{"compound": "Si(100)/rhombohedral MoS2(0001) interface", "method": "r2SCAN+rVV10", "separation work [J m-2]": 0.63, "shortest interatomic distance across the interface [Å]": 2.33, "interfacial dipole energy [eV]": -0.21}
{"compound": "BaSe(100)/AgSbF6(100) interface", "method": "r2SCAN+rVV10", "separation work [J m-2]": 0.88, "shortest interatomic distance across the interface [Å]": 2.43, "interfacial dipole energy [eV]": -0.85}
{"compound": "Pbcn W2C(101) on Fd-3m Ge(111)", "method": "r2SCAN+rVV10", "remark": "this method failed a lab check: work of separation", "separation work [J m-2]": 3.02}
{"compound": "BaZnO2(10-10)/KHoS2(0001) interface", "method": "r2SCAN+rVV10", "separation work [J m-2]": 0.90, "shortest interatomic distance across the interface [Å]": 2.39, "interfacial dipole energy [eV]": 3.04}
{"compound": "AuSn(10-10)/BaPdS2(110) interface", "method": "r2SCAN+rVV10", "remark": "this method failed a lab check: work of separation", "separation work [J m-2]": 0.73}
{"compound": "Ta2GaC(0001)/Pr2O2S(0001) interface", "method": "r2SCAN+rVV10", "remark": "this method failed a lab check: work of separation", "separation work [J m-2]": 1.98}
{"compound": "V2C(010)/SrCN2(11-20) interface", "method": "r2SCAN+rVV10", "remark": "this method failed a lab check: work of separation", "separation work [J m-2]": 1.60}
{"compound": "BaCl2(100)/Ga2AsP(100) [zincblende (110)] interface", "method": "r2SCAN+rVV10", "separation work [J m-2]": 0.41, "shortest interatomic distance across the interface [Å]": 2.34, "interfacial dipole energy [eV]": -0.85}
{"compound": "Ta(110) on TaN-ended Ta2N(11−21) (ε-Fe2N structure)", "method": "r2SCAN+rVV10", "ideal work of separation (W_sep) [J m-2]": 4.53, "effective work of adhesion min(W_sep, 2γ_metal) [J m-2]": 4.53, "equilibrium contact angle [deg]": 54, "equilibrium interface separation d_eq [Å]": 2.27}
{"compound": "FeSe2(001)/Nb2O5(100) interface", "method": "r2SCAN+rVV10", "separation work [J m-2]": 0.75, "shortest interatomic distance across the interface [Å]": 2.00, "interfacial dipole energy [eV]": -0.31}
{"compound": "YH2(110)/CaTiO3(100) interface", "method": "r2SCAN+rVV10", "remark": "this method failed a lab check: work of separation", "separation work [J m-2]": 1.77}
{"compound": "HfSiO4(101)/AlP(110) interface", "method": "r2SCAN+rVV10", "separation work [J m-2]": 0.86, "shortest interatomic distance across the interface [Å]": 1.87, "interfacial dipole energy [eV]": -1.01}
{"compound": "InTe(111)/MgPSe3(0001) interface", "method": "r2SCAN+rVV10", "remark": "this method failed a lab check: work of separation", "separation work [J m-2]": 0.21}
{"compound": "Mg2SiO4(100)/MgAl2O4(111) interface", "method": "r2SCAN+rVV10", "separation work [J m-2]": 3.05, "shortest interatomic distance across the interface [Å]": 1.86, "interfacial dipole energy [eV]": -0.13}
{"compound": "VIr3(100)/Zn2SnO4(001) [spinel (100)] interface", "method": "r2SCAN+rVV10", "remark": "this method failed a lab check: work of separation", "separation work [J m-2]": 2.72}
{"compound": "Tm2O2S(0001)/Bi2O2Se(101) interface", "method": "r2SCAN+rVV10", "separation work [J m-2]": 0.61, "shortest interatomic distance across the interface [Å]": 2.21, "interfacial dipole energy [eV]": 0.68}
{"compound": "ScSb(100)/BaGeO3(001) interface", "method": "r2SCAN+rVV10", "remark": "this method failed a lab check: work of separation", "separation work [J m-2]": 0.70}
{"compound": "MgTe(10-10)/SrMg2As2(0001) interface", "method": "r2SCAN+rVV10", "separation work [J m-2]": 0.82, "shortest interatomic distance across the interface [Å]": 2.66, "interfacial dipole energy [eV]": 1.16}
{"compound": "La(111) on top of zinc blende-structured SiC(110)", "method": "r2SCAN+rVV10", "remark": "this method failed its lab check", "ideal work of separation (W_sep) [J m-2]": 3.18, "effective work of adhesion min(W_sep, 2γ_metal) [J m-2]": 1.70, "equilibrium contact angle [deg]": 0}
{"compound": "ScAl3(100)/AgAlS2(101) interface", "method": "r2SCAN+rVV10", "remark": "this method failed a lab check: work of separation", "separation work [J m-2]": 1.58}
{"compound": "Al(100)/SrBi2Ta2O9(100) interface", "method": "r2SCAN+rVV10", "remark": "this method failed a lab check: work of separation", "separation work [J m-2]": 2.57}
{"compound": "monoclinic MoO2(10-1)/Cu2CdSnTe4(101) interface", "method": "r2SCAN+rVV10", "remark": "this method failed a lab check: work of separation", "separation work [J m-2]": 0.75}
{"compound": "Fm-3m TiC(100) on P63/mmc MoS2(0001)", "method": "r2SCAN+rVV10", "remark": "this method failed a lab check: work of separation", "separation work [J m-2]": 0.51}
{"compound": "ZnSe(110)/InGaO3(11-20) interface", "method": "r2SCAN+rVV10", "separation work [J m-2]": 0.83, "shortest interatomic distance across the interface [Å]": 1.93, "interfacial dipole energy [eV]": 1.00}